{"formula": "NbW2", "sg": "P-3m1", "case": "(10-10) surface, 11.7 Å film", "xc": "rev-vdW-DF2", "surface energy γ [J/m²]": 3.6}
{"formula": "Hf6CuZn5", "sg": "C2/m", "xc": "HSE06", "electronic density of states near the Fermi level (within about 0.4 eV) [states/eV per atom]": 0.465}